Calculated properties

HSE06 (partly with r2SCAN force constants) + T-matrix and Boltzmann transport run on ZnInGaO4 [R3m], interstitial Li, ordered model, charge +1, no free-carrier scattering, 1e20 defects/cm³ (remark: the same calculation in r2SCAN missed its lab check on dopants that give free carriers; the defect's scattering is probably a little low; the real, disordered material conducts heat much less well) finished: ⟨τph-def⁻¹⟩ at 0.5 THz = 0.011 ns⁻¹, ⟨τph-def⁻¹⟩ at 1 THz = 0.18 ns⁻¹, ⟨τph-def⁻¹⟩ at 1.5 THz = 1.0 ns⁻¹, ⟨τph-def⁻¹⟩ at 2 THz = 3.5 ns⁻¹, ⟨τph-def⁻¹⟩ at 3 THz = 43 ns⁻¹, ⟨τph-def⁻¹⟩ at 4 THz = 60 ns⁻¹
PBEsol (partly with r2SCAN force constants) + T-matrix and Boltzmann transport run on c-boron nitride, N vacancy, charge +1, no free-carrier scattering, 1e20 defects/cm³ (remark: the same calculation in r2SCAN missed its lab check on dopants that give free carriers; the defect's scattering is probably a little low; from a small supercell, whose images affect the defect strongly; a lower structure may have been missed; this charge state may not be the stable one) finished: ⟨τph-def⁻¹⟩ at 3 THz = 0.21 ns⁻¹, ⟨τph-def⁻¹⟩ at 4 THz = 0.72 ns⁻¹, ⟨τph-def⁻¹⟩ at 6 THz = 4.5 ns⁻¹, ⟨τph-def⁻¹⟩ at 8 THz = 21 ns⁻¹, ⟨τph-def⁻¹⟩ at 12 THz = 210 ns⁻¹, ⟨τph-def⁻¹⟩ at 16 THz = 130 ns⁻¹
HSE06 (partly with r2SCAN force constants) + T-matrix and Boltzmann transport run on C [Fd-3m], interstitial Cu, charge +1, no free-carrier scattering, 1e20 defects/cm³ (remark: the same calculation in r2SCAN missed its lab check on dopants that give free carriers; from a small supercell, whose images affect the defect strongly) finished: ⟨τph-def⁻¹⟩ at 4 THz = 120 ns⁻¹, ⟨τph-def⁻¹⟩ at 6 THz = 35 ns⁻¹, ⟨τph-def⁻¹⟩ at 8 THz = 42 ns⁻¹, ⟨τph-def⁻¹⟩ at 12 THz = 130 ns⁻¹, ⟨τph-def⁻¹⟩ at 16 THz = 280 ns⁻¹, ⟨τph-def⁻¹⟩ at 24 THz = 200 ns⁻¹
PBEsol (partly with r2SCAN force constants) + T-matrix and Boltzmann transport run on magnesium oxide, carbon interstitial defect (C(i)), neutral, 2 unpaired electrons, 1e20 defects/cm³ (remark: the same calculation in r2SCAN missed its lab check; leaves out scattering by the defect's spin or reorientation) finished: ⟨τph-def⁻¹⟩ at 2 THz = 8.8 ns⁻¹, ⟨τph-def⁻¹⟩ at 3 THz = 68 ns⁻¹, ⟨τph-def⁻¹⟩ at 4 THz = 230 ns⁻¹, ⟨τph-def⁻¹⟩ at 6 THz = 180 ns⁻¹, ⟨τph-def⁻¹⟩ at 8 THz = 190 ns⁻¹, ⟨τph-def⁻¹⟩ at 12 THz = 210 ns⁻¹
PBEsol (partly with r2SCAN force constants) + T-matrix and Boltzmann transport run on cubic BAs [F-43m], Se on As's site, charge +1, no free-carrier scattering, 1e20 defects/cm³ (remark: the same calculation in r2SCAN missed its lab check on dopants that give free carriers) finished: ⟨τph-def⁻¹⟩ at 1.5 THz = 0.0072 ns⁻¹, ⟨τph-def⁻¹⟩ at 2 THz = 0.022 ns⁻¹, ⟨τph-def⁻¹⟩ at 3 THz = 0.12 ns⁻¹, ⟨τph-def⁻¹⟩ at 4 THz = 0.78 ns⁻¹, ⟨τph-def⁻¹⟩ at 6 THz = 3.0 ns⁻¹, ⟨τph-def⁻¹⟩ at 8 THz = 12 ns⁻¹
PBEsol (partly with r2SCAN force constants) + T-matrix and Boltzmann transport run on corundum (aluminum oxide), nitrogen substituting for oxygen (N(O)), charge +5, N relaxed off the site, like an interstitial beside a vacancy, no free-carrier scattering, 1e20 defects/cm³ (remark: the same calculation in r2SCAN missed its lab check on dopants that give free carriers; the defect's scattering is probably a little low) finished: ⟨τph-def⁻¹⟩ at 2 THz = 4.0 ns⁻¹, ⟨τph-def⁻¹⟩ at 3 THz = 22 ns⁻¹, ⟨τph-def⁻¹⟩ at 4 THz = 110 ns⁻¹, ⟨τph-def⁻¹⟩ at 6 THz = 370 ns⁻¹, ⟨τph-def⁻¹⟩ at 8 THz = 340 ns⁻¹, ⟨τph-def⁻¹⟩ at 12 THz = 330 ns⁻¹
PBEsol (partly with r2SCAN force constants) + T-matrix and Boltzmann transport run on 4H-silicon carbide, antimony substituting for silicon (Sb(Si)), 4H polytype, hexagonal (h) Si site, charge +1, no free-carrier scattering, 1e20 defects/cm³ (remark: the same calculation in r2SCAN missed its lab check on dopants that give free carriers; the defect's scattering is probably a little low; from a small supercell, whose images affect the defect strongly) finished: ⟨τph-def⁻¹⟩ at 2 THz = 1.4 ns⁻¹, ⟨τph-def⁻¹⟩ at 3 THz = 13 ns⁻¹, ⟨τph-def⁻¹⟩ at 4 THz = 160 ns⁻¹, ⟨τph-def⁻¹⟩ at 6 THz = 160 ns⁻¹, ⟨τph-def⁻¹⟩ at 8 THz = 71 ns⁻¹, ⟨τph-def⁻¹⟩ at 12 THz = 60 ns⁻¹
HSE06 (partly with r2SCAN force constants) + T-matrix and Boltzmann transport run on beta-gallium(III) oxide [C2/m, #12], O vacancy, threefold (two octahedral Ga neighbors) O site, neutral, 1e20 defects/cm³ (remark: the same calculation in r2SCAN missed its lab check; the longest shear waves are probably too slow; a lower structure may have been missed; this charge state may not be the stable one) finished: ⟨τph-def⁻¹⟩ at 1 THz = 11 ns⁻¹
r2SCAN + T-matrix and Boltzmann transport run on cubic boron phosphide, oxygen substituting for phosphorus (O(P)), charge +1, no free-carrier scattering, 1e20 defects/cm³ (remark: this method missed its lab check on dopants that give free carriers) finished: ⟨τph-def⁻¹⟩ at 1.5 THz = 0.10 ns⁻¹, ⟨τph-def⁻¹⟩ at 2 THz = 0.33 ns⁻¹, ⟨τph-def⁻¹⟩ at 3 THz = 1.8 ns⁻¹, ⟨τph-def⁻¹⟩ at 4 THz = 6.1 ns⁻¹, ⟨τph-def⁻¹⟩ at 6 THz = 47 ns⁻¹, ⟨τph-def⁻¹⟩ at 8 THz = 86 ns⁻¹
PBEsol (partly with r2SCAN force constants) + T-matrix and Boltzmann transport run on diamond-cubic Ge [Fd-3m], Ru on Ge's site, neutral, 1e20 defects/cm³ (remark: the same calculation in r2SCAN missed its lab check; from a small supercell, whose images affect the defect strongly; the host's gap nearly or wholly closes in this functional; sensitive to a small gap between the defect's levels) finished: ⟨τph-def⁻¹⟩ at 0.5 THz = 0.022 ns⁻¹, ⟨τph-def⁻¹⟩ at 1 THz = 0.48 ns⁻¹, ⟨τph-def⁻¹⟩ at 1.5 THz = 7.2 ns⁻¹, ⟨τph-def⁻¹⟩ at 2 THz = 59 ns⁻¹, ⟨τph-def⁻¹⟩ at 3 THz = 56 ns⁻¹, ⟨τph-def⁻¹⟩ at 4 THz = 6.3 ns⁻¹
PBEsol (partly with r2SCAN force constants) + T-matrix and Boltzmann transport run on wurtzite BeO [P63mc], In on Be's site, charge +1, no free-carrier scattering, 1e20 defects/cm³ (remark: the same calculation in r2SCAN missed its lab check on dopants that give free carriers; the defect's scattering is probably a little low; from a small supercell, whose images affect the defect strongly) finished: ⟨τph-def⁻¹⟩ at 3 THz = 200 ns⁻¹, ⟨τph-def⁻¹⟩ at 4 THz = 330 ns⁻¹, ⟨τph-def⁻¹⟩ at 6 THz = 65 ns⁻¹, ⟨τph-def⁻¹⟩ at 8 THz = 64 ns⁻¹, ⟨τph-def⁻¹⟩ at 12 THz = 98 ns⁻¹, ⟨τph-def⁻¹⟩ at 16 THz = 110 ns⁻¹
HSE06 (partly with r2SCAN force constants) + T-matrix and Boltzmann transport run on silicon, gadolinium at a substitutional site (Gd(Si)), charge +1, Gd relaxed off the site, no free-carrier scattering, 1e20 defects/cm³ (remark: the same calculation in r2SCAN missed its lab check on dopants that give free carriers; from a small supercell, whose images affect the defect strongly) finished: ⟨τph-def⁻¹⟩ at 1 THz = 2.0 ns⁻¹, ⟨τph-def⁻¹⟩ at 1.5 THz = 190 ns⁻¹, ⟨τph-def⁻¹⟩ at 2 THz = 190 ns⁻¹, ⟨τph-def⁻¹⟩ at 3 THz = 83 ns⁻¹, ⟨τph-def⁻¹⟩ at 4 THz = 190 ns⁻¹, ⟨τph-def⁻¹⟩ at 6 THz = 170 ns⁻¹